Computed values

an O vacancy near the interface of HfO2/SiO2 on Si(001) (model 2) (0.5 Å into the Si from interface 1, the upper (001) face of Si against SiO2, total charge 0, reaction: Si-Si + H2O → Si-OH + H-Si) was studied in r²SCAN+rVV10 (remark: one path at one site in one model; not checked against measurements), where its relative energy of the initial state (zero: separated neutral site and H$_{2}$O gas molecule) equals -0.66 eV, its transition-state energy relative to the isolated neutral site and gas-phase H$_{2}$O equals 0.74 eV and its final-state energy, E$_{FS}$, with the bare neutral site and H$_{2}$O in the gas phase as the energy zero equals -0.90 eV.
Within r²SCAN+rVV10, a regular Zr-O bond near the interface of the (100) face of orthorhombic Hf$_{0.5}$Zr$_{0.5}$O$_{2}$ on amorphous SiO$_{2}$ (0.6 Å into the orthorhombic Hf0.5Zr0.5O2 from interface 1, total charge 0, reaction: Zr-O + H2O → Zr-OH + H-O) (remark: one path at one site in one model; not checked against measurements) is found to have a relative energy of the initial state (zero: separated neutral site and H$_{2}$O gas molecule) of -0.31 eV and a final-state energy, E$_{FS}$, with the bare neutral site and H$_{2}$O in the gas phase as the energy zero of -0.66 eV.